Computed values

r²SCAN gives Pca2₁ HfO2 with an uncompensated oxygen-vacancy concentration of 3.12% of the O sublattice ((111) film at 0% biaxial strain, Hf32O62 cell, single domain, axis 1 the long one and 3 along the polarization as counted from fluorite) (remark: not checked against measurements) an elastic modulus C11 of 387 GPa, an elastic modulus C22 of 403 GPa, an elastic modulus C33 of 381 GPa, an elastic modulus C23 of 127 GPa, an elastic modulus C13 of 111 GPa and an elastic modulus C12 of 148 GPa.
LDA predicts that the polar Pca2₁ phase of ZrO2 with 6.25 cat.% Gd and compensating vacancies on 1.56% of O sites ((001) film at 0% biaxial strain, one quasi-random Zr30Gd2O63 cell, single domain, axis 1 the long one and 3 along the polarization as counted from fluorite) (remark: not checked against measurements) has an elastic modulus C11 of 362 GPa, an elastic modulus C22 of 388 GPa, an elastic modulus C33 of 388 GPa, an elastic modulus C23 of 141 GPa, an elastic modulus C13 of 134 GPa and an elastic modulus C12 of 164 GPa.
GGA-PBEsol predicts that wurtzite AlN with Mg on 8.33% of the cation sites and Ge on 8.33% of the cation sites (stress-free, one quasi-random Al40Mg4Ge4N48 cell, single domain) (remark: not checked against measurements) has an elastic modulus C11 of 355 GPa, an elastic modulus C12 of 130 GPa, an elastic modulus C13 of 102 GPa, an elastic modulus C33 of 331 GPa and an elastic modulus C44 of 104 GPa.
GGA-PBEsol predicts that cerium-doped ZrO2 in the polar Pca2_1 phase, Ce on 3.12% of cation sites (stress-free, one quasi-random Zr31CeO64 cell, single domain, axis 1 the long one and 3 along the polarization as counted from fluorite) (remark: not checked against measurements) has an elastic modulus C11 of 360 GPa, an elastic modulus C22 of 373 GPa, an elastic modulus C33 of 360 GPa, an elastic modulus C23 of 126 GPa, an elastic modulus C13 of 113 GPa and an elastic modulus C12 of 146 GPa.
HSE06 predicts that Gd–Sc co-doped polar o-phase ZrO2 (Pca2_1) with Gd on 6.25% and Sc on 6.25% of cation sites, compensated by vacancies on 3.12% of O sites (stress-free, one quasi-random Zr28Gd2Sc2O62 cell, single domain, axis 1 the long one and 3 along the polarization as counted from fluorite) (remark: not checked against measurements; a more distorted form of the stress-free polar phase is lower) has an elastic modulus C11 of 324 GPa, an elastic modulus C22 of 376 GPa, an elastic modulus C33 of 386 GPa, an elastic modulus C23 of 128 GPa, an elastic modulus C13 of 103 GPa and an elastic modulus C12 of 130 GPa.
r²SCAN gives polar orthorhombic (Pca21) HfO2 with Ti on 12.5% of the cation sites ((001) film at 0% biaxial strain, one quasi-random Hf28Ti4O64 cell, single domain, axis 1 the long one and 3 along the polarization as counted from fluorite) (remark: not checked against measurements) an elastic modulus C11 of 260 GPa, an elastic modulus C22 of 386 GPa, an elastic modulus C33 of 382 GPa, an elastic modulus C23 of 109 GPa, an elastic modulus C13 of 52 GPa and an elastic modulus C12 of 86 GPa.
HSE06 predicts that wurtzite AlN co-doped with Be (8.33% of cation sites) and Sn (8.33% of cation sites) (stress-free, one quasi-random Al40Be4Sn4N48 cell, single domain) (remark: not checked against measurements) has an elastic modulus C11 of 383 GPa, an elastic modulus C12 of 134 GPa, an elastic modulus C13 of 109 GPa, an elastic modulus C33 of 352 GPa and an elastic modulus C44 of 114 GPa.
r²SCAN+rVV10 predicts that the polar Pca2₁ phase of Hf0.5Zr0.5O2 with 6.25 cat.% Gd and compensating vacancies on 1.56% of O sites ((001) film at 0% biaxial strain, one quasi-random Hf15Zr15Gd2O63 cell, single domain, axis 1 the long one and 3 along the polarization as counted from fluorite) (remark: not checked against measurements) has an elastic modulus C11 of 371 GPa, an elastic modulus C22 of 380 GPa, an elastic modulus C33 of 374 GPa, an elastic modulus C23 of 125 GPa, an elastic modulus C13 of 115 GPa and an elastic modulus C12 of 148 GPa.
r²SCAN+rVV10 gives polar orthorhombic (Pca21) ZrO2 with Tm on 18.8% of the cation sites and compensating vacancies on 4.69% of the O sites (stress-free, one quasi-random Zr26Tm6O61 cell, single domain, axis 1 the long one and 3 along the polarization as counted from fluorite) (remark: not checked against measurements; the polar phase is strongly distorted) an elastic modulus C11 of 322 GPa, an elastic modulus C22 of 393 GPa, an elastic modulus C33 of 373 GPa, an elastic modulus C23 of 131 GPa, an elastic modulus C13 of 93 GPa and an elastic modulus C12 of 129 GPa.
LDA gives polar orthorhombic (Pca21) ZrO2 with Ge on 12.5% of the cation sites, with the dopants clustered on neighbouring sites (stress-free, Zr28Ge4O64 cell, single domain, axis 1 the long one and 3 along the polarization as counted from fluorite) (remark: not checked against measurements) an elastic modulus C11 of 343 GPa, an elastic modulus C22 of 382 GPa, an elastic modulus C33 of 380 GPa, an elastic modulus C23 of 139 GPa, an elastic modulus C13 of 117 GPa and an elastic modulus C12 of 148 GPa.
r²SCAN+rVV10 predicts that the polar Pca2₁ phase of Hf0.75Zr0.25O2 with 3.12 cat.% Sr and compensating vacancies on 1.56% of O sites (stress-free, one quasi-random Hf23Zr8SrO63 cell, single domain, axis 1 the long one and 3 along the polarization as counted from fluorite) (remark: not checked against measurements) has an elastic modulus C11 of 383 GPa, an elastic modulus C22 of 383 GPa, an elastic modulus C33 of 378 GPa, an elastic modulus C23 of 124 GPa, an elastic modulus C13 of 115 GPa and an elastic modulus C12 of 148 GPa.
r²SCAN+rVV10 gives the polar Pca2₁ phase of Hf0.5Zr0.5O2 with 3.12 cat.% Ca and compensating vacancies on 1.56% of O sites ((111) film at 0% biaxial strain, one quasi-random Zr16Hf15CaO63 cell, single domain, axis 1 the long one and 3 along the polarization as counted from fluorite) (remark: not checked against measurements) an elastic modulus C11 of 378 GPa, an elastic modulus C22 of 389 GPa, an elastic modulus C33 of 384 GPa, an elastic modulus C23 of 128 GPa, an elastic modulus C13 of 118 GPa and an elastic modulus C12 of 150 GPa.
HSE06 predicts that tin-doped HfO2 in the polar Pca2_1 phase, Sn on 12.5% of cation sites (stress-free, one quasi-random Hf28Sn4O64 cell, single domain, axis 1 the long one and 3 along the polarization as counted from fluorite) (remark: not checked against measurements) has an elastic modulus C11 of 226 GPa, an elastic modulus C22 of 394 GPa, an elastic modulus C33 of 377 GPa, an elastic modulus C23 of 112 GPa, an elastic modulus C13 of 33 GPa and an elastic modulus C12 of 87 GPa.
r²SCAN+rVV10 gives w-AlN:B with B at 4.17% of cation sites (stress-free, one quasi-random Al46B2N48 cell, single domain) (remark: not checked against measurements) an elastic modulus C11 of 415 GPa, an elastic modulus C12 of 142 GPa, an elastic modulus C13 of 110 GPa, an elastic modulus C33 of 392 GPa and an elastic modulus C44 of 125 GPa.
GGA-PBEsol gives the polar orthorhombic Pca2_1 phase of HfO2 with 12.5% of its cations replaced by Y plane by plane in adjacent planes normal to its a axis and 3.12% of its O sites vacant for charge compensation (stress-free, Hf28Y4O62 cell, single domain, axis 1 the long one and 3 along the polarization as counted from fluorite) (remark: not checked against measurements) an elastic modulus C11 of 358 GPa, an elastic modulus C22 of 377 GPa, an elastic modulus C33 of 372 GPa, an elastic modulus C23 of 129 GPa, an elastic modulus C13 of 119 GPa and an elastic modulus C12 of 148 GPa.
GGA-PBEsol gives w-Ga0.75Sc0.25N:Lu with Lu at 16.7% of cation sites (stress-free, one quasi-random Ga28Sc12Lu8N48 cell, single domain) (remark: not checked against measurements) an elastic modulus C11 of 248 GPa, an elastic modulus C12 of 135 GPa, an elastic modulus C13 of 121 GPa, an elastic modulus C33 of 175 GPa and an elastic modulus C44 of 71 GPa.